Calculated properties

r²SCAN predicts that the La_Ba defect (14-fold site) in rhombohedral Ba3Ag2 (space group R-3) (on 1 of 18 sublattice sites) has a substitution energy of 0.26 eV.

PET-OMat-S (machine-learned potential) gives the Sc_Au defect in tetragonal TiAu2 (space group I4/mmm) (on 1 of 18 sublattice sites) a substitution energy of 0.72 eV.

LDA gives the Rh_Au defect in gold (on 1 of 27 sublattice sites) (remark: doubtful: it includes the strain energy of another functional's geometry) a substitution energy of 0.38 eV.

HSE06 predicts that the Ta_V defect in rhombohedral Zr2V3Cr (space group R-3m) (on 1 of 12 sublattice sites) has a substitution energy of 0.13 eV.